Formula; Symmetry; Case; Functional; Remark; Result
Pt4Cu2Al9; P3m1; point defect In_Al (site 6 of 9), 1 out of 27; DFT-HSE06; -; density of electronic states g(E) within roughly 0.4 eV on either side of the Fermi level 0.162 states/eV per atom
Cu3Au-type VIr3; -; (311)-oriented surface, d_slab = 3.4 Å; DFT-r2SCAN; -; workfunction 4.7 eV
BaIr4Si4; I4/m; (001) surface, 6.1 Å film; r²SCAN+SOC; -; density of electronic states g(E) within roughly 0.2 eV on either side of the Fermi level 0.564 states/eV per atom
InGa2Al2N5; Imm2; point defect In_Al^{0}, 30-atom cell, chemical potentials of the pure elements; DFT-PBEsol; -; energy of formation 3.4 eV
Ga7AlN6P2; Cm; S substituting for P (next to 1 Al and 3 Ga), 1 in 4; DFT-HSE06; -; substitution energy 0.2 eV
Hf2GaN; P63/mmc; (10-10) surface, 11.0 Å film; DFT-HSE06; -; calculated band-gap energy 0.0 eV
Mg2Ga; P31c; point defect In_Ga (site 1 of 2), 1 out of 18; DFT-HSE06; -; density of electronic states g(E) within roughly 0.4 eV on either side of the Fermi level 0.285 states/eV per atom
Mg2Au3Bi; P4/mmm; (101)-oriented surface, d_slab = 6.3 Å; DFT-r2SCAN; -; surface energy 0.9 J m⁻²
TiIr2RhAl4; R-3m; -; DFT-HSE06; not the ground state; net spin moment 0.2 μB/atom
ZrNbTiGe2; Cmmm; -; TPSS; -; density of electronic states g(E) within roughly 0.4 eV on either side of the Fermi level 0.641 states/eV per atom
orthorhombic NaBF4; -; (100)-oriented surface, d_slab = 10.2 Å; optB88-vdW; doubtful: the cell isn't fully relaxed; E_vac − E_CBM 1.9 eV
V9Mo2; C2/m; (110) surface, 11.9 Å film; DFT-HSE06; -; calculated band-gap energy 0.0 eV
CaLaPTe; R3m; (11-20)-oriented surface, d_slab = 10.8 Å; DFT-HSE06; -; surface energy 0.9 J m⁻²
RbKFe2Se4; C2; point defect P_Se (5-fold site), 1 out of 16; DFT-r2SCAN; -; "cell spin magnetic moment 1 μB; maximum site-projected spin moment 3.414 μB"
ScPd2AgGa2; P-3m1; -; mBEEF; -; density of electronic states g(E) within roughly 0.4 eV on either side of the Fermi level 0.414 states/eV per atom
Cu5GaAl2; I4/mmm; (100)-oriented surface, d_slab = 10.5 Å; DFT-HSE06; -; calculated band-gap energy 0.0 eV
Sn2S3Te; P3m1; point defect Bi_Te, 1 out of 4; r²SCAN+rVV10; -; density of electronic states g(E) within roughly 0.4 eV on either side of the Fermi level 0.235 states/eV per atom
Fe4CoPt2Ni; P4mm; (110)-oriented surface, d_slab = 5.7 Å; DFT-PBEsol; -; net spin moment 1.8 μB/atom
SrPd4In; F-43m; point defect Pd_In^{0}, 24-site supercell; DFT-PBEsol; -; density of electronic states g(E) within roughly 0.4 eV on either side of the Fermi level 0.561 states/eV per atom
Hf2ZrO; Pnna; (110)-oriented surface, d_slab = 9.4 Å; DFT-PBEsol; -; density of electronic states g(E) within roughly 0.2 eV on either side of the Fermi level 0.877 states/eV per atom
Mg3HfCo8; P3m1; -; DFT-PBEsol; -; "density of electronic states g(E) within roughly 0.4 eV on either side of the Fermi level 1.142 states/eV per atom; spin polarization around the Fermi energy -42.86 %; maximum site-projected spin moment 1.284 μB"
SbAsO3; -; point defect As_Sb^{0} in a sheet, 30-site supercell; DFT-PBEsol; doubtful; E_vac − E_VBM 6.1 eV
BaMgPt2In; I-4m2; Cd substituting for In, 1 in 5; DFT-PBEsol; -; density of electronic states g(E) within roughly 0.4 eV on either side of the Fermi level 0.458 states/eV per atom
W2Mo3S9Se; Cm; -; DFT-r2SCAN; -; calculated band-gap energy 1.1 eV
CoCu6Al; Pmmm; -; DFT-r2SCAN; -; "unit-cell parameter a 3.615 Å; unit-cell edge length b 3.631 Å; c 7.168 Å"
SrCaO4; C2/m; (010) surface, 9.5 Å film; SevenNet-0+D3(BJ) (machine-learned potential); -; surface energy 0.7 J m⁻²
YPtPdIn; F-43m; (110)-oriented surface, d_slab = 4.7 Å; DFT-PBEsol; -; surface energy 1.1 J m⁻²
NiAs-type MgSe; -; (11-20)-oriented surface, d_slab = 11.5 Å; MS2; -; E_vac − E_CBM 3.3 eV
RhPt5; P4/mmm; -; DFT-r2SCAN; -; "unit-cell parameter a 2.762 Å; c 11.82 Å"
Ta2WCo9; -; (0001)-oriented film, thickness ≈ 12 Å, indexed as {111} in the underlying cubic cell; DFT-PBEsol; doubtful: the average over energy may be far from the value at the Fermi level itself, and can even change the other way; density of electronic states g(E) within roughly 0.2 eV on either side of the Fermi level 1.257 states/eV per atom
LuH2O2Cl; Pnma; S substituting for Cl, 1 in 8; PBEsol+D3(BJ); -; "cell spin magnetic moment 1 μB; maximum site-projected spin moment 0.771 μB"
CdZn3Te4; Pmm2; neutral Zn vacancy (site 1 of 2), 32-atom cell, from the pure elements; DFT-PBEsol; doubtful; energy of formation 2.0 eV